DFT results

AgRu in Pm3̄m, cubic by optB88-vdW (remark: doubtful: the cell is unstable against strain in DFT) -> elastic constant C11 158.2 GPa, elastic constant C12 184.7 GPa, elastic constant C44 137.0 GPa
BaCoHO₂ in P4/mmm, tetragonal by r²SCAN (remark: doubtful) -> elastic constant C11 142.1 GPa, elastic constant C12 188.1 GPa, elastic constant C13 85.70 GPa, elastic constant C33 153.0 GPa, elastic constant C44 89.35 GPa
BInN₂ in P3m1, trigonal by GGA-PBEsol (remark: doubtful: the cell is unstable against strain in DFT) -> elastic constant C11 30.26 GPa, elastic constant C12 330.5 GPa, elastic constant C13 110.0 GPa, elastic constant C33 562.9 GPa, elastic constant C44 48.70 GPa
Cu₃Pd₂ in I4/mmm, tetragonal by EAM (force field) (remark: doubtful: it relaxed to a cell whose proportions differ from the given one's by over 8%) -> elastic constant C11 133.7 GPa, elastic constant C12 157.6 GPa, elastic constant C13 137.4 GPa, elastic constant C33 172.6 GPa, elastic constant C44 68.34 GPa
Al₂InN₄Y in P3m1, trigonal by MACE-MPA-0 (machine-learned potential) -> elastic constant C11 212.7 GPa, elastic constant C12 89.24 GPa, elastic constant C13 99.98 GPa, elastic constant C33 216.3 GPa, elastic constant C44 -9.44 GPa
Bi₂HgSn in Fm3̄m, cubic by PET-OMAD-S (machine-learned potential) -> elastic constant C11 43.79 GPa, elastic constant C12 61.56 GPa, elastic constant C44 9.97 GPa
GaPdRhTi in F4̄3m, cubic by r²SCAN (remark: doubtful: the cell is unstable against strain in DFT) -> elastic constant C11 164.2 GPa, elastic constant C12 207.1 GPa, elastic constant C44 76.70 GPa
Cu₃LaSb₂ in P3̄m1, trigonal by PET-OMat-S (machine-learned potential) -> elastic constant C11 120.2 GPa, elastic constant C12 69.90 GPa, elastic constant C13 52.91 GPa, elastic constant C33 96.04 GPa, elastic constant C44 -65.21 GPa
InNiPdSb in P4mm, tetragonal by SevenNet-0 (machine-learned potential) -> elastic constant C11 92.35 GPa, elastic constant C12 98.31 GPa, elastic constant C13 72.02 GPa, elastic constant C33 143.4 GPa, elastic constant C44 -50.94 GPa
Nb5Zn in P4/mmm, on the lattice of Zr5Zn by MACE-MPA-0 (machine-learned potential) (remark: doubtful: a control may not isolate what it is meant to, or may not be quite as described) -> elastic constant C11 29.35 GPa, elastic constant C12 18.29 GPa, elastic constant C13 -38.76 GPa, elastic constant C33 -71.86 GPa, elastic constant C44 -5.07 GPa
As₂GePb in I4̄2d, tetragonal by MACE-MPA-0 (machine-learned potential) (remark: doubtful: it relaxed to a cell whose proportions differ from the given one's by over 8%) -> elastic constant C11 87.54 GPa, elastic constant C12 51.60 GPa, elastic constant C13 32.37 GPa, elastic constant C33 26.58 GPa, elastic constant C44 9.29 GPa
Ta2Re in I4/mmm, on the lattice of Ta2Cr by SevenNet-0 (machine-learned potential) (remark: doubtful: it relaxed to a cell whose proportions differ from the given one's by over 8%) -> elastic constant C11 325.2 GPa, elastic constant C12 281.6 GPa, elastic constant C13 275.6 GPa, elastic constant C33 238.5 GPa, elastic constant C44 60.64 GPa
Ir2GeSi in P4/nmm by PET-OMat-S (machine-learned potential) -> elastic constant C11 154.1 GPa, elastic constant C12 261.5 GPa, elastic constant C13 157.7 GPa, elastic constant C33 268.4 GPa, elastic constant C44 53.76 GPa
AgCu₂Ga₄Ir in P3m1, trigonal by MACE-MPA-0 (machine-learned potential) -> elastic constant C11 137.4 GPa, elastic constant C12 97.40 GPa, elastic constant C13 74.69 GPa, elastic constant C33 149.6 GPa, elastic constant C44 10.82 GPa
LaN2 in Fm-3m by GGA-PBEsol (remark: doubtful: the cell is unstable against strain in DFT) -> elastic constant C11 20.45 GPa, elastic constant C12 151.3 GPa, elastic constant C44 32.87 GPa
Se₄VY in I4₁/a, tetragonal by PET-OMAD-S (machine-learned potential) -> elastic constant C11 89.48 GPa, elastic constant C12 55.96 GPa, elastic constant C13 49.86 GPa, elastic constant C33 85.76 GPa, elastic constant C44 10.40 GPa